Computed values

At the r²SCAN + spin-orbit coupling level, Pb$_{5}$SrBr$_{12}$ in No. 12 shows a VB spin splitting of 0.00 meV, a k-linear spin-splitting coefficient of the valence band of 0.00 eV Å, a magnitude of the conduction-band spin splitting of 0.00 meV and a SOC-induced spin-splitting parameter α (conduction band) of 0.00 eV Å. According to r²SCAN + spin-orbit coupling, HfKCs$_{2}$OF$_{5}$ in No. 107 has a VB spin splitting of 0.00 meV and a magnitude of the conduction-band spin splitting of 0.00 meV. According to r²SCAN + spin-orbit coupling, Li$_{4}$KCsSb$_{2}$ in No. 25 has a VB spin splitting of 0.00 meV, a magnitude of the conduction-band spin splitting of 0.00 meV and a SOC-induced spin-splitting parameter α (conduction band) of 0.16 eV Å. At the r²SCAN + spin-orbit coupling level, PdCa$_{2}$O$_{3}$ in No. 71 shows a VB spin splitting of 0.00 meV, a k-linear spin-splitting coefficient of the valence band of 0.00 eV Å, a magnitude of the conduction-band spin splitting of 0.00 meV and a SOC-induced spin-splitting parameter α (conduction band) of 0.00 eV Å. At the r²SCAN + spin-orbit coupling level, BiFrTe$_{2}$ in No. 166 shows a VB spin splitting of 0.00 meV, a k-linear spin-splitting coefficient of the valence band of 0.00 eV Å, a magnitude of the conduction-band spin splitting of 0.00 meV and a SOC-induced spin-splitting parameter α (conduction band) of 0.00 eV Å. At the r²SCAN + spin-orbit coupling level, Ga3VO7 in R3m shows a VB spin splitting of 0.00 meV and a magnitude of the conduction-band spin splitting of 0.00 meV. According to r²SCAN + spin-orbit coupling, C$_{32}$H$_{22}$As$_{2}$N$_{4}$O$_{2}$ in No. 2 has a VB spin splitting of 0.00 meV, a k-linear spin-splitting coefficient of the valence band of 0.00 eV Å, a magnitude of the conduction-band spin splitting of 0.00 meV and a SOC-induced spin-splitting parameter α (conduction band) of 0.00 eV Å. At the r²SCAN + spin-orbit coupling level, C$_{12}$H$_{10}$BrCuN$_{6}$ in No. 2 shows a VB spin splitting of 0.00 meV, a k-linear spin-splitting coefficient of the valence band of 0.00 eV Å, a magnitude of the conduction-band spin splitting of 0.00 meV and a SOC-induced spin-splitting parameter α (conduction band) of 0.00 eV Å. At the r²SCAN + spin-orbit coupling level, C$_{6}$H$_{16}$N$_{2}$O$_{6}$ in No. 4 shows a VB spin splitting of 0.00 meV and a magnitude of the conduction-band spin splitting of 0.00 meV. According to r²SCAN + spin-orbit coupling, C$_{5}$H$_{9}$NO$_{5}$Rh in No. 2 has a VB spin splitting of 0.00 meV, a k-linear spin-splitting coefficient of the valence band of 0.00 eV Å, a magnitude of the conduction-band spin splitting of 0.00 meV and a SOC-induced spin-splitting parameter α (conduction band) of 0.00 eV Å. According to r²SCAN + spin-orbit coupling, ZnNa$_{2}$B$_{6}$O$_{11}$ in No. 15 has a VB spin splitting of 0.00 meV, a k-linear spin-splitting coefficient of the valence band of 0.00 eV Å, a magnitude of the conduction-band spin splitting of 0.00 meV and a SOC-induced spin-splitting parameter α (conduction band) of 0.00 eV Å. According to r²SCAN + spin-orbit coupling, AgCs$_{6}$Cl$_{5}$ in No. 12 has a VB spin splitting of 0.00 meV, a k-linear spin-splitting coefficient of the valence band of 0.00 eV Å, a magnitude of the conduction-band spin splitting of 0.00 meV and a SOC-induced spin-splitting parameter α (conduction band) of 0.00 eV Å. At the r²SCAN + spin-orbit coupling level, MoSr$_{3}$O$_{6}$ in No. 12 shows a VB spin splitting of 0.00 meV, a k-linear spin-splitting coefficient of the valence band of 0.00 eV Å, a magnitude of the conduction-band spin splitting of 0.00 meV and a SOC-induced spin-splitting parameter α (conduction band) of 0.00 eV Å. According to r²SCAN + spin-orbit coupling, Rb2BaThO4 in P2/m has a VB spin splitting of 0.00 meV, a k-linear spin-splitting coefficient of the valence band of 0.00 eV Å, a magnitude of the conduction-band spin splitting of 0.00 meV and a SOC-induced spin-splitting parameter α (conduction band) of 0.00 eV Å. At the r²SCAN + spin-orbit coupling level, Rb2KCdF5 in Immm shows a VB spin splitting of 0.00 meV, a k-linear spin-splitting coefficient of the valence band of 0.00 eV Å, a magnitude of the conduction-band spin splitting of 0.00 meV and a SOC-induced spin-splitting parameter α (conduction band) of 0.00 eV Å. At the r²SCAN + spin-orbit coupling level, Bi$_{3}$Ni$_{3}$TaMg$_{2}$ in No. 9 shows a VB spin splitting of 55 meV, a k-linear spin-splitting coefficient of the valence band of 0.48 eV Å and a magnitude of the conduction-band spin splitting of 18 meV.